Relaxed structures from a DFT study of Al on Ge's site at the Lomer edge dislocation in Ge (Fd-3m)

They can include metastable forms and reference structures, such as a clean host or a free molecule. Learned potentials proposed many of the starting structures, and made any amorphous part.

The defect in the dipole's cell (AlGe559, charge -1), relaxed in r2SCAN:
560
Lattice="19.962 -20.1924 -2.0262 19.9653 20.1924 1.9898 0 0 16.0607" pbc="T T T"
Ge 30.608 -4.769 -0.052
Ge 20.047 -18.036 -0.019
Ge 22.151 -16.591 -0.021
Ge 18.17 -16.548 -0.017
Ge 20.49 -12.27 -0.019
Ge 24.502 -12.269 -0.024
Ge 16.586 -12.212 -0.015
Ge 12.657 -12.088 -0.012
Ge 10.644 -10.765 -0.01
Ge 14.661 -10.765 -0.014
Ge 18.558 -10.793 -0.016
Ge 22.499 -10.819 -0.023
Ge 26.569 -10.843 -0.027
Ge 8.646 -6.773 -0.008
Ge 12.642 -6.772 -0.012
Ge 16.519 -6.608 -0.014
Ge 20.395 -6.49 -0.019
Ge 24.434 -6.444 -0.025
Ge 28.574 -6.3 -0.015
Ge 32.643 -6.301 -0.017
Ge 10.643 -5.475 -0.01
Ge 6.782 -5.266 -0.008
Ge 14.506 -5.265 -0.012
Ge 18.355 -5.057 -0.018
Ge 22.336 -5.032 -0.022
Ge 34.808 -4.95 -0.041
Ge 26.407 -4.95 -0.034
Ge 9.398 -1.311 -0.009
Ge 11.891 -1.311 -0.01
Ge 5.636 -0.822 -0.004
Ge 15.652 -0.82 -0.016
Ge 1.605 -0.745 -0.002
Ge 19.685 -0.745 -0.017
Ge 23.725 -0.692 -0.022
Ge 37.494 -0.69 -0.037
Ge 27.808 -0.556 -0.042
Ge 33.411 -0.555 -0.049
Ge 19.681 -19.444 1.989
Ge 22.334 -15.157 1.987
Ge 18.355 -15.132 1.991
Ge 20.393 -13.698 1.988
Ge 24.424 -13.737 1.983
Ge 16.516 -13.583 1.993
Ge 10.644 -9.428 1.998
Ge 14.662 -9.425 1.994
Ge 18.56 -9.398 1.992
Ge 22.501 -9.366 1.985
Ge 26.57 -9.344 1.985
Ge 30.608 -9.332 1.98
Ge 8.631 -8.104 1.999
Ge 12.656 -8.103 1.996
Ge 16.586 -7.98 1.993
Ge 20.488 -7.919 1.989
Ge 24.502 -7.915 1.981
Ge 28.577 -7.827 1.979
Ge 10.644 -4.173 1.998
Ge 6.869 -3.904 2
Ge 14.421 -3.903 1.996
Ge 18.172 -3.639 1.99
Ge 22.156 -3.598 1.986
Ge 26.274 -3.492 1.978
Ge 34.944 -3.493 1.97
Ge 30.609 -3.266 1.973
Ge 8.872 -2.599 1.998
Ge 12.417 -2.6 1.997
Ge 5.191 -2.22 2.003
Ge 16.098 -2.218 1.992
Ge 20.049 -2.154 1.989
Ge 24.072 -2.111 1.985
Ge 37.144 -2.11 1.97
Ge 28.244 -1.967 1.972
Ge 32.973 -1.967 1.964
Ge 8.274 1.972 2.001
Ge 13.015 1.972 1.994
Ge 4.105 2.113 2.005
Ge 17.185 2.114 1.99
Ge 21.206 2.156 1.987
Ge 25.153 2.221 1.986
Ge 36.066 2.222 1.974
Ge 28.838 2.598 1.975
Ge 32.38 2.596 1.975
Ge 10.644 3.241 1.998
Ge 6.303 3.497 2.001
Ge 14.986 3.497 1.994
Ge 19.101 3.602 1.99
Ge 23.082 3.643 1.988
Ge 26.834 3.902 1.981
Ge 34.382 3.903 1.977
Ge 30.609 4.173 1.979
Ge 8.621 7.832 1.999
Ge 12.67 7.831 1.996
Ge 16.752 7.923 1.993
Ge 20.765 7.922 1.988
Ge 24.667 7.98 1.983
Ge 28.597 8.103 1.981
Ge 10.645 9.342 1.996
Ge 14.683 9.349 1.994
Ge 18.754 9.372 1.991
Ge 22.695 9.4 1.985
Ge 26.592 9.425 1.983
Ge 24.736 13.584 1.984
Ge 16.821 13.747 1.992
Ge 20.858 13.702 1.989
Ge 22.898 15.134 1.986
Ge 18.917 15.16 1.988
Ge 20.046 -18.036 3.997
Ge 22.15 -16.591 3.994
Ge 18.168 -16.55 3.997
Ge 20.49 -12.27 3.996
Ge 24.5 -12.272 3.992
Ge 16.585 -12.212 4.001
Ge 12.657 -12.088 4.003
Ge 10.644 -10.765 4.005
Ge 14.661 -10.765 4.002
Ge 18.558 -10.793 3.999
Ge 22.499 -10.819 3.993
Ge 26.567 -10.848 3.99
Ge 8.646 -6.773 4.007
Ge 12.642 -6.772 4.003
Ge 16.519 -6.608 4.001
Ge 20.395 -6.491 3.996
Ge 24.43 -6.45 3.991
Ge 28.559 -6.306 3.987
Ge 32.658 -6.307 3.984
Ge 10.643 -5.475 4.005
Ge 6.782 -5.265 4.007
Ge 14.507 -5.265 4.003
Ge 18.355 -5.057 3.998
Ge 22.336 -5.033 3.994
Ge 26.401 -4.953 3.988
Ge 34.815 -4.953 3.98
Ge 30.608 -4.768 3.991
Ge 9.398 -1.311 4.006
Ge 11.891 -1.311 4.005
Ge 5.635 -0.822 4.011
Ge 15.653 -0.821 3.999
Ge 1.603 -0.746 4.013
Ge 19.687 -0.746 3.997
Ge 23.728 -0.694 3.993
Ge 37.49 -0.693 3.978
Ge 27.832 -0.558 3.985
Ge 33.386 -0.558 3.977
Ge 7.864 0.555 4.008
Ge 13.424 0.556 4.002
Ge 3.759 0.694 4.013
Ge 17.529 0.696 3.998
Ge 21.571 0.748 3.994
Ge 25.604 0.823 3.992
Ge 35.614 0.824 3.98
Ge 29.362 1.312 3.986
Ge 31.855 1.312 3.985
Ge 10.645 4.778 4.006
Ge 6.436 4.96 4.009
Ge 14.855 4.959 4.002
Ge 18.919 5.036 3.997
Ge 22.898 5.06 3.995
Ge 26.748 5.265 3.988
Ge 34.47 5.265 3.984
Ge 30.61 5.474 3.986
Ge 8.593 6.311 4.006
Ge 12.696 6.311 4.003
Ge 16.828 6.455 4
Ge 20.86 6.494 3.997
Ge 24.736 6.609 3.991
Ge 28.612 6.772 3.989
Ge 32.606 6.774 3.985
Ge 14.684 10.848 4.005
Ge 18.753 10.825 3.999
Ge 22.694 10.795 3.993
Ge 26.592 10.766 3.991
Ge 24.667 12.212 3.991
Ge 16.751 12.276 3.998
Ge 20.764 12.274 3.995
Ge 12.676 12.365 4.002
Ge 19.098 16.595 3.997
Ge 23.082 16.552 3.995
Ge 21.204 18.038 3.995
Ge 19.681 -19.444 6.005
Ge 22.333 -15.158 6.002
Ge 18.355 -15.132 6.005
Ge 20.393 -13.698 6.003
Ge 24.422 -13.739 5.999
Ge 16.516 -13.583 6.009
Ge 10.644 -9.428 6.013
Ge 14.662 -9.425 6.009
Ge 18.56 -9.398 6.007
Ge 22.501 -9.367 6.001
Ge 26.57 -9.343 5.997
Ge 30.608 -9.333 5.994
Ge 8.631 -8.104 6.015
Ge 12.656 -8.103 6.011
Ge 16.587 -7.98 6.009
Ge 20.488 -7.919 6.004
Ge 24.501 -7.916 5.999
Ge 28.581 -7.823 5.996
Ge 10.644 -4.173 6.013
Ge 6.869 -3.904 6.015
Ge 14.421 -3.903 6.011
Ge 18.173 -3.639 6.005
Ge 22.157 -3.599 6.002
Ge 26.272 -3.494 5.998
Ge 34.946 -3.494 5.991
Ge 30.61 -3.241 5.995
Ge 8.871 -2.599 6.013
Ge 12.417 -2.6 6.013
Ge 5.19 -2.22 6.018
Ge 16.098 -2.218 6.007
Ge 20.05 -2.154 6.005
Ge 24.072 -2.11 6.002
Ge 37.144 -2.109 5.987
Ge 28.241 -1.966 5.998
Ge 32.976 -1.967 5.991
Ge 8.274 1.972 6.016
Ge 13.015 1.972 6.009
Ge 4.104 2.112 6.02
Ge 17.186 2.113 6.005
Ge 21.207 2.156 6.002
Ge 25.158 2.219 6
Ge 36.061 2.22 5.989
Ge 28.838 2.599 5.995
Ge 32.381 2.598 5.995
Ge 10.644 3.24 6.013
Ge 6.302 3.496 6.016
Ge 14.986 3.496 6.01
Ge 19.102 3.601 6.005
Ge 23.084 3.642 6.003
Ge 26.835 3.904 5.997
Ge 34.382 3.905 5.993
Ge 30.609 4.174 5.995
Ge 8.62 7.829 6.015
Ge 12.671 7.829 6.012
Ge 16.754 7.92 6.009
Ge 20.765 7.922 6.003
Ge 24.667 7.98 5.999
Ge 28.597 8.103 5.997
Ge 10.645 9.338 6.012
Ge 14.686 9.344 6.011
Ge 18.754 9.372 6.006
Ge 22.695 9.4 6
Ge 26.593 9.425 5.998
Ge 24.735 13.584 5.999
Ge 16.825 13.742 6.007
Ge 20.858 13.702 6.004
Ge 22.898 15.134 6.002
Ge 18.917 15.16 6.004
Ge 20.047 -18.036 8.013
Ge 22.151 -16.592 8.009
Ge 18.17 -16.549 8.011
Ge 20.489 -12.271 8.012
Ge 24.5 -12.272 8.006
Ge 16.586 -12.212 8.017
Ge 12.657 -12.088 8.018
Ge 10.644 -10.765 8.02
Ge 14.661 -10.765 8.017
Ge 18.558 -10.794 8.015
Ge 22.498 -10.82 8.009
Ge 26.566 -10.848 8.004
Ge 8.646 -6.773 8.022
Ge 12.642 -6.772 8.019
Ge 16.519 -6.608 8.016
Ge 20.395 -6.491 8.011
Ge 24.43 -6.45 8.007
Ge 28.559 -6.307 8.005
Ge 32.658 -6.307 8.002
Ge 10.643 -5.475 8.021
Ge 6.782 -5.265 8.023
Ge 14.507 -5.265 8.018
Ge 18.355 -5.057 8.013
Ge 22.336 -5.033 8.011
Ge 26.401 -4.953 8.008
Ge 34.815 -4.953 8.001
Ge 30.608 -4.768 7.998
Ge 9.398 -1.311 8.021
Ge 11.891 -1.311 8.02
Ge 5.635 -0.822 8.026
Ge 15.653 -0.821 8.015
Ge 1.603 -0.746 8.028
Ge 19.687 -0.746 8.013
Ge 23.728 -0.694 8.011
Ge 37.49 -0.693 7.996
Ge 27.832 -0.558 8.012
Ge 33.387 -0.557 8.004
Ge 7.864 0.555 8.024
Ge 13.424 0.556 8.017
Ge 3.759 0.694 8.028
Ge 17.529 0.695 8.013
Ge 21.57 0.748 8.01
Ge 25.604 0.823 8.009
Ge 35.614 0.824 7.997
Ge 29.362 1.312 8.004
Ge 31.855 1.312 8.004
Ge 10.645 4.776 8.021
Ge 6.435 4.958 8.024
Ge 14.855 4.958 8.017
Ge 18.92 5.035 8.013
Ge 22.898 5.06 8.009
Ge 26.748 5.265 8.005
Ge 34.47 5.265 8.001
Ge 30.61 5.474 8.003
Ge 8.593 6.309 8.022
Ge 12.696 6.309 8.019
Ge 16.829 6.452 8.016
Ge 20.86 6.494 8.011
Ge 24.736 6.609 8.006
Ge 28.612 6.772 8.004
Ge 32.606 6.774 8
Ge 14.684 10.849 8.018
Ge 18.753 10.824 8.014
Ge 22.694 10.795 8.008
Ge 26.592 10.766 8.006
Ge 24.667 12.212 8.007
Ge 16.752 12.275 8.016
Ge 20.764 12.274 8.011
Ge 12.672 12.369 8.019
Ge 19.098 16.594 8.013
Ge 23.081 16.552 8.01
Ge 21.204 18.038 8.01
Ge 19.683 -19.445 10.02
Ge 22.334 -15.157 10.018
Ge 18.355 -15.133 10.021
Ge 20.393 -13.699 10.018
Ge 24.423 -13.737 10.014
Ge 16.516 -13.584 10.024
Ge 10.644 -9.428 10.028
Ge 14.661 -9.425 10.024
Ge 18.56 -9.398 10.022
Ge 22.501 -9.366 10.016
Ge 26.57 -9.345 10.009
Ge 30.608 -9.332 10.009
Ge 8.631 -8.105 10.03
Ge 12.656 -8.103 10.026
Ge 16.586 -7.98 10.024
Ge 20.488 -7.919 10.02
Ge 24.502 -7.916 10.017
Ge 28.576 -7.828 10.013
Ge 10.644 -4.173 10.028
Ge 6.869 -3.904 10.03
Ge 14.421 -3.904 10.026
Ge 18.172 -3.639 10.02
Ge 22.156 -3.598 10.018
Ge 26.273 -3.493 10.018
Ge 34.945 -3.493 10.012
Ge 30.609 -3.265 10.016
Ge 8.872 -2.599 10.029
Ge 12.417 -2.6 10.028
Ge 5.191 -2.219 10.034
Ge 16.098 -2.218 10.023
Ge 20.049 -2.154 10.021
Ge 24.072 -2.11 10.019
Ge 37.144 -2.11 10.004
Ge 28.243 -1.967 10.024
Ge 32.973 -1.967 10.016
Ge 8.274 1.972 10.031
Ge 13.015 1.972 10.025
Ge 4.105 2.113 10.036
Ge 17.185 2.113 10.021
Ge 21.206 2.156 10.018
Ge 25.153 2.221 10.015
Ge 36.065 2.222 10.004
Ge 28.838 2.598 10.015
Ge 32.38 2.596 10.015
Ge 10.643 3.24 10.029
Ge 6.302 3.496 10.032
Ge 14.986 3.496 10.025
Ge 19.101 3.601 10.021
Ge 23.082 3.643 10.016
Ge 26.834 3.902 10.012
Ge 34.382 3.903 10.008
Ge 30.609 4.173 10.011
Ge 8.62 7.829 10.029
Ge 12.671 7.828 10.026
Ge 16.754 7.92 10.022
Ge 20.765 7.922 10.019
Ge 24.667 7.98 10.014
Ge 28.597 8.103 10.012
Ge 10.645 9.337 10.029
Ge 14.686 9.343 10.024
Ge 18.754 9.372 10.022
Ge 22.695 9.4 10.016
Ge 26.592 9.425 10.013
Ge 24.735 13.584 10.014
Ge 16.825 13.742 10.024
Ge 20.858 13.702 10.019
Ge 22.898 15.134 10.017
Ge 18.917 15.16 10.021
Ge 20.047 -18.036 12.027
Ge 18.168 -16.551 12.028
Ge 22.151 -16.591 12.025
Ge 20.49 -12.27 12.027
Ge 24.501 -12.269 12.022
Ge 16.586 -12.212 12.031
Ge 12.657 -12.088 12.033
Ge 10.644 -10.765 12.036
Ge 14.661 -10.765 12.032
Ge 18.558 -10.793 12.03
Ge 22.499 -10.819 12.024
Ge 26.568 -10.844 12.021
Ge 8.646 -6.773 12.037
Ge 12.642 -6.772 12.034
Ge 16.519 -6.608 12.031
Ge 20.395 -6.49 12.026
Ge 24.434 -6.445 12.023
Ge 28.574 -6.301 12.005
Ge 32.643 -6.302 12.002
Ge 10.643 -5.475 12.036
Ge 6.782 -5.266 12.038
Ge 14.506 -5.265 12.033
Ge 18.355 -5.057 12.029
Ge 22.336 -5.033 12.027
Ge 34.808 -4.95 12.023
Ge 26.407 -4.95 12.03
Ge 30.608 -4.769 12.039
Ge 9.398 -1.311 12.036
Ge 11.891 -1.311 12.035
Ge 5.636 -0.822 12.042
Ge 15.652 -0.82 12.03
Ge 1.605 -0.745 12.043
Ge 19.685 -0.745 12.028
Ge 23.725 -0.692 12.027
Ge 37.494 -0.691 12.011
Ge 27.809 -0.556 12.039
Ge 33.409 -0.555 12.03
Ge 7.864 0.555 12.039
Ge 13.423 0.556 12.032
Ge 3.761 0.694 12.043
Ge 17.528 0.696 12.028
Ge 21.569 0.747 12.025
Ge 25.601 0.825 12.019
Ge 35.618 0.827 12.007
Ge 29.36 1.301 12.019
Ge 31.858 1.301 12.019
Ge 10.645 4.778 12.036
Ge 6.436 4.96 12.039
Ge 14.855 4.959 12.032
Ge 18.919 5.036 12.028
Ge 22.899 5.059 12.025
Ge 26.748 5.264 12.02
Ge 34.47 5.264 12.016
Ge 30.61 5.475 12.018
Ge 8.593 6.311 12.038
Ge 12.696 6.31 12.035
Ge 16.828 6.454 12.031
Ge 20.86 6.494 12.027
Ge 24.736 6.609 12.022
Ge 28.612 6.771 12.02
Ge 32.607 6.773 12.016
Ge 14.685 10.847 12.029
Ge 18.753 10.825 12.03
Ge 22.694 10.795 12.023
Ge 26.592 10.766 12.021
Ge 24.667 12.212 12.022
Ge 16.751 12.276 12.033
Ge 20.764 12.274 12.026
Ge 12.677 12.364 12.036
Ge 19.098 16.595 12.03
Ge 23.082 16.552 12.026
Ge 21.204 18.038 12.026
Ge 19.683 -19.445 14.035
Ge 22.334 -15.157 14.032
Ge 18.355 -15.132 14.035
Ge 20.393 -13.698 14.034
Ge 24.424 -13.737 14.029
Ge 16.516 -13.584 14.039
Ge 10.644 -9.428 14.043
Ge 14.662 -9.425 14.039
Ge 18.56 -9.398 14.037
Ge 22.502 -9.365 14.031
Ge 26.576 -9.336 14.028
Ge 30.608 -9.324 14.025
Ge 8.631 -8.104 14.045
Ge 12.656 -8.103 14.041
Ge 16.586 -7.979 14.039
Ge 20.488 -7.918 14.034
Ge 24.503 -7.915 14.029
Ge 28.584 -7.812 14.026
Ge 10.644 -4.173 14.043
Ge 6.87 -3.903 14.045
Ge 14.42 -3.903 14.041
Ge 18.17 -3.638 14.035
Ge 22.151 -3.596 14.032
Ge 26.273 -3.465 14.028
Ge 34.946 -3.465 14.021
Al 30.611 -3.208 14.024
Ge 8.872 -2.599 14.044
Ge 12.416 -2.6 14.043
Ge 5.192 -2.22 14.049
Ge 16.096 -2.218 14.038
Ge 20.046 -2.154 14.035
Ge 24.067 -2.115 14.033
Ge 37.15 -2.114 14.017
Ge 28.255 -1.968 14.029
Ge 32.963 -1.967 14.021
Ge 8.275 1.972 14.047
Ge 13.015 1.972 14.04
Ge 17.185 2.114 14.036
Ge 21.206 2.157 14.033
Ge 25.155 2.218 14.031
Ge 36.063 2.22 14.019
Ge 28.84 2.597 14.025
Ge 32.379 2.595 14.025
Ge 10.644 3.241 14.044
Ge 6.303 3.497 14.047
Ge 14.986 3.496 14.04
Ge 19.101 3.601 14.036
Ge 23.084 3.641 14.033
Ge 26.835 3.901 14.027
Ge 34.381 3.901 14.023
Ge 30.609 4.173 14.025
Ge 8.621 7.831 14.045
Ge 12.67 7.831 14.042
Ge 16.752 7.922 14.039
Ge 20.765 7.922 14.034
Ge 24.667 7.98 14.029
Ge 28.597 8.103 14.027
Ge 10.645 9.341 14.045
Ge 14.683 9.348 14.041
Ge 18.754 9.372 14.037
Ge 22.695 9.4 14.031
Ge 26.592 9.425 14.029
Ge 24.736 13.584 14.029
Ge 16.821 13.747 14.04
Ge 20.858 13.702 14.034
Ge 22.898 15.134 14.033
Ge 18.917 15.16 14.037
Ge 4.105 2.113 14.051
Ge 13.423 0.556 16.047
Ge 17.527 0.695 16.044
Ge 21.569 0.748 16.04
Ge 25.6 0.826 16.044
Ge 35.619 0.827 16.032
Ge 29.36 1.301 16.031
Ge 31.858 1.301 16.031
Ge 14.854 4.96 16.047
Ge 18.919 5.036 16.043
Ge 22.899 5.059 16.039
Ge 26.748 5.264 16.034
Ge 34.47 5.264 16.03
Ge 30.61 5.475 16.032
Ge 12.696 6.311 16.049
Ge 16.828 6.455 16.046
Ge 20.86 6.494 16.042
Ge 24.736 6.609 16.036
Ge 28.612 6.772 16.035
Ge 32.607 6.773 16.031
Ge 18.752 10.826 16.045
Ge 22.694 10.795 16.038
Ge 26.592 10.766 16.036
Ge 14.678 10.856 16.048
Ge 24.667 12.213 16.037
Ge 16.75 12.277 16.046
Ge 20.764 12.274 16.041
Ge 12.669 12.381 16.049
Ge 19.104 16.597 16.044
Ge 23.084 16.553 16.041
Ge 21.208 18.038 16.041
Ge 7.865 0.556 16.054
Ge 3.761 0.694 16.058
Ge 10.645 4.778 16.051
Ge 6.436 4.96 16.054
Ge 8.593 6.312 16.052
